{"formula": "Pt5Rh3", "sg": "I4/mmm", "case": "under -0.5% of biaxial strain in the (001) plane", "xc": "PBEsol", "lattice constant a [Å]": 5.445, "lattice constant c [Å]": 7.768}
{"formula": "ordered TiSi0.5Ge0.5O4", "sg": "Immm, No. 71", "xc": "r2SCAN", "lattice constant a [Å]": 5.688, "lattice constant b [Å]": 6.306, "lattice constant c [Å]": 6.344}
{"formula": "HfWN2", "sg": "P-6m2, No. 187", "xc": "PBE", "lattice constant a [Å]": 2.966, "lattice constant c [Å]": 5.752}
{"formula": "NbMoS3Se", "case": "sheet", "xc": "PBE", "lattice constant a [Å]": 3.310, "lattice constant b [Å]": 5.731, "height between the outermost atoms [Å]": 3.268}
{"formula": "ordered Ga0.5Al0.5N", "sg": "Pmc2_1, No. 26", "xc": "PBE", "lattice constant a [Å]": 3.173, "lattice constant b [Å]": 5.487, "lattice constant c [Å]": 5.143}
{"formula": "ordered Ba0.5Sr0.5TiO3", "sg": "Amm2, No. 38", "xc": "PBE", "lattice constant a [Å]": 3.958, "lattice constant b [Å]": 7.919, "lattice constant c [Å]": 8.254, "density [g/cm³]": 5.349, "mean distance to the nearest neighbour [Å]": 2.074, "mean distance from Ti to its 5 nearest neighbours [Å]": 1.957}
{"formula": "ordered Cd0.5Zn0.5S0.5Se0.5", "sg": "Pmm2, No. 25", "case": "aluminum substituting for zinc (Al(Zn)), 12.5% Al doping, +2% biaxial strain in the (010) plane ({100} in the parent tetragonal cell)", "xc": "PBE", "lattice constant a [Å]": 4.085, "lattice constant b [Å]": 4.156, "lattice constant c [Å]": 6.004, "mean distance from the doped site to its 4 nearest neighbours [Å]": 2.393, "change in volume per atom [%]": 0.638}
{"formula": "LuAP (LuAlO3)", "sg": "R3c, No. 161", "xc": "PBE", "lattice constant a [Å]": 5.235, "lattice constant c [Å]": 13.04, "density [g/cm³]": 8.049, "mean distance to the nearest neighbour [Å]": 1.949, "mean distance from Lu to its 6 nearest neighbours [Å]": 2.262, "observed": "LuAlO3 (Pnma): density 8.4 g/cm³ (298 K, Ce-activated)"}
{"formula": "SnGeSb2Te5", "sg": "Cm", "xc": "r2SCAN", "lattice constant a [Å]": 13.74, "lattice constant b [Å]": 6.181, "lattice constant c [Å]": 9.701, "density [g/cm³]": 6.004, "mean distance to the nearest neighbour [Å]": 2.874, "β of the conventional cell [°]": 133.9, "observed": "SnGeSb2Te5 (trigonal, P-3m1): density 6.46 g/cm³ (X-ray density)"}
{"formula": "Li2Si", "sg": "R-3m, No. 166", "case": "zinc substituting for lithium (Zn(Li)) (11-fold site), 1 out of 16", "xc": "PBEsol", "lattice constant a [Å]": 4.326, "lattice constant c [Å]": 18.08, "mean distance from the doped site to its 11 nearest neighbours [Å]": 2.828, "change in volume per atom [%]": -2.217}
{"formula": "InGa2SbAs2", "sg": "P3m1, No. 156", "xc": "PBEsol", "lattice constant a [Å]": 4.218, "lattice constant c [Å]": 10.34}
{"formula": "ordered Ge0.5Si0.5O2", "sg": "P2_1/c, No. 14", "xc": "PBE", "lattice constant a [Å]": 5.162, "lattice constant b [Å]": 4.361, "lattice constant c [Å]": 5.161, "density [g/cm³]": 5.164, "mean distance to the nearest neighbour [Å]": 1.795, "β of the conventional cell [°]": 114.3}
{"formula": "PbVO3", "sg": "P4mm, No. 99", "case": "nitrogen substituting for oxygen (N(O)) (1-fold site), 1 out of 18", "xc": "PBEsol", "lattice constant a [Å]": 3.767, "lattice constant c [Å]": 4.605, "mean distance from the doped site to its nearest neighbour [Å]": 1.648, "change in volume per atom [%]": -1.513}
{"formula": "ordered Hf0.5Ti0.5W2", "sg": "F-43m, No. 216", "case": "niobium substituting for tungsten (Nb(W)), dopant: Nb, 25%", "xc": "r2SCAN", "lattice constant a [Å]": 7.566, "mean distance from the doped site to its 6 nearest neighbours [Å]": 2.686, "change in volume per atom [%]": 1.853}
{"formula": "Mn2AgAl", "sg": "P4/mmm, No. 123", "xc": "LDA", "remark": "not the ground state", "lattice constant a [Å]": 2.691, "lattice constant c [Å]": 7.300}
{"formula": "ScZnAlO4", "sg": "R3m, No. 160", "case": "copper substituting for zinc (Cu(Zn)), 1 out of 4", "xc": "PBEsol", "lattice constant a [Å]": 3.216, "lattice constant c [Å]": 25.26, "mean distance from the doped site to its 4 nearest neighbours [Å]": 1.978, "change in volume per atom [%]": -0.163}